gallium arsenide, oxygen incorporated on the arsenic sublattice (OAs), charge 0, spin 1/2, about C3v symmetry, nucleus: As with 4 Ga at 2.45 to 2.46 Å, 6.21 Å from the atom with the most spin, mean of 3 alike by r²SCAN on HSE06 geometries (remark: this charge is never the stable one) -> ⁷⁵As NQCC -1.64 MHz, spin-up minus spin-down electron count in the atom's Voronoi cell 0.018 electrons